Calculated properties

Sr2Cu (space group I4/mcm) (in the unit cell of Sr2Au) was studied in HSE, where its electronic DOS in a window of about ±0.2 eV centered on the Fermi energy equals 0.689 states/eV per atom.
Within r²SCAN, Ba2Cd2Cu4ZnHg (space group C222) is found to have an electronic DOS in a window of about ±0.4 eV centered on the Fermi energy of 0.515 states/eV per atom, a G_Hill of 13.57 GPa, an E_VRH of 37.45 GPa, a highest zone-center phonon frequency of the computed cell of 161.3 cm⁻¹, an enthalpy of mixing ΔH_mix from the I-4m2 end members BaCdCu2Zn and BaCdCu2Hg of -2.326 meV atom⁻¹ and a Hill-averaged Poisson ratio of 0.380.
Within MACE-MPA-0 (machine-learned potential), In4Al2As3Sb3 (space group P3m1) is found to have a volume of 30.8 Å3/atom.
Within GGA-PBEsol, SrZnO2 (space group R-3m) is found to have a hole conductivity effective mass (directional harmonic mean) of 1.323 m_e, a G_Hill of 14.61 GPa, an E_VRH of 40.77 GPa, an elastic stiffness constant C11 of 84.12 GPa and an elastic stiffness constant C12 of 35.22 GPa.
FeB2 (space group P6/mmm) was studied in OFR2, where its magnetic moment per atom equals 0.23 μ_B/atom.
Mg2Hg5S7 (space group R3m) (+3% shear deformation between [0001] and [1-100]) was studied in r²SCAN, where its energy relative to the unstrained structure equals 0.993 meV atom⁻¹ and its shear stress τ equals 0.427 GPa.
Within optB88-vdW, ScSnSbTe4 (space group R3m) (uniaxially strained by +2% along [0001]) is found to have an energy relative to the unstrained structure of 1.583 meV atom⁻¹ and a σ (uniaxial, tension positive) of 0.777 GPa.
Within r2SCAN+SOC, HfTaGe (space group P4/nmm) is found to have a volume of 18.2 Å3/atom.